When Ti12Cu3Ni in I4/mmm is calculated with MACE-MPA-0 (machine-learned potential), the volume is 15.7 Å³ per atom.
In the lab, GeSe (Pnma) shows a formation enthalpy of -50.3 kJ/mol (298.15 K). When GeSe in No. 216 is calculated with TM (remark: doubtful: it includes the strain energy of another functional's geometry), the formation energy is 0.19 eV per atom.
When WCo4NiSi9 in R3m (-2.4% uniaxial strain along [1-100]) is calculated with HSE06, the density of states within about 0.4 eV of the Fermi level is 0.248 states/eV per atom.
When MgYCu2 in No. 225 is calculated with PET-OMat-S (machine-learned potential), the bulk modulus is 68 GPa.
When C7H9NO2Se in No. 1 (+2.4% uniaxial strain along [001], other dimensions held) is calculated with HSEsol (remark: doubtful: a control may not isolate what it is meant to, or may not be quite as described), the calculated smallest direct gap is 5.165 eV.
When ordered Hf3Zr0.5Ti0.5N in No. 123 (P4/mmm order with 33% unlike pairs) is calculated with PET-OMat-S (machine-learned potential), the energy relative to the Fm-3m order is -6.154 meV/atom.
We ran PBEsol on Be2Mg3Se2Te3 in R3m (-2% biaxial strain in the (0001) plane) and found that its hole mass (harmonic mean over directions) is 0.425 m_e, its energy relative to the unstrained cell is 5.758 meV/atom and its mean in-plane stress, positive in tension is -1.802 GPa.
We ran r2SCAN on Cs2YbBrCl3 in No. 65 and found that its energy relative to the Immm order is -33.14 meV/atom.
We ran LDA on Ni5GaP in No. 123 (+1.6% biaxial strain in the (100) plane) and found that its density of states within about 0.2 eV of the Fermi level is 0.189 states/eV per atom, its energy relative to the unstrained cell is 5.526 meV/atom and its mean in-plane stress, positive in tension is 4.905 GPa.
When Co2Ni3Si10 in No. 71 (+2.4% biaxial strain in the (001) plane, other dimensions held) is calculated with r2SCAN, the density of states within about 0.4 eV of the Fermi level is 0.174 states/eV per atom, the energy relative to the unstrained cell is 18.45 meV/atom and the mean in-plane stress, positive in tension is 9.220 GPa.
We ran OFR2 on ordered Mg0.4Hg0.4Zn0.2Te in No. 119 and found that its electron effective mass is 0.09 electron masses.
Measurements on Kr (solid, Fm-3m) find a band gap of 11.6 eV (single crystal). We ran HSE06+D3 on Kr in No. 225 and found that its calculated smallest direct gap is 8.647 eV.
When SnSeTe in No. 24 is calculated with HSE06, the density is 4.850 g/cm³, the mean distance to the nearest neighbour is 2.618 Å, the lattice constant a is 6.247 Å, the lattice constant b is 6.590 Å and the mean distance from the Sn site to its 4 nearest neighbours is 2.651 Å.
When MgZnGa2Al2O8 in Imm2 (-1% biaxial strain in the (001) plane) is calculated with mTASK, the onset of strong absorption (10 per μm) is 6.693 eV, the reflectance at 589 nm is 6.248 %, the refractive index at 589 nm is 1.667, the extinction coefficient at 589 nm is 0.000, the refractive index at 193 nm is 1.876 and the extinction coefficient at 193 nm is 0.121.
We ran PBEsol+D3(BJ) on ordered Ga0.5Al0.5P0.25As0.75 in No. 156 (+2% uniaxial strain along [0001]) and found that its hole mass (harmonic mean over directions) is 0.191 m_e, its energy relative to the unstrained cell is 3.900 meV/atom and its uniaxial stress, positive in tension is 2.886 GPa.
We ran TASK on C9H8BrNO in No. 2 and found that its hole mass (harmonic mean over directions) is 3.646 m_e.
We ran SevenNet-0 (machine-learned potential) on Ta3Ni in No. 223 (on the lattice of Ta3Pd) and found that its bulk modulus is 153 GPa.
We ran HSE06 on Ca4CdSn2 in No. 166 and found that its calculated band gap is 0.00 eV.
We ran MS2 on Ba3FeSn2O9 in P-3m1 and found that its magnetic moment is 0.27 μB per atom.
When Ru6CoSi7 in No. 123 is calculated with PBEsol, the volume is 12.1 Å³ per atom.
We ran LDA on Ca2IrAlO6 in No. 12 (remark: doubtful: it includes the strain energy of another functional's geometry) and found that its formation energy is -2.81 eV per atom.
We ran EAM (force field) on Ag3CuAl6 in P3m1 and found that its volume is 18.3 Å³ per atom.
When Zr4Ga2S in No. 12 is calculated with PBEsol, the formation energy is -0.93 eV per atom.
We ran r2SCAN on V4Ru8Ga3Si in No. 47 (-1% uniaxial strain along [010]) and found that its density of states within about 0.4 eV of the Fermi level is 0.505 states/eV per atom, its energy relative to the unstrained cell is 1.411 meV/atom and its uniaxial stress, positive in tension is -3.361 GPa.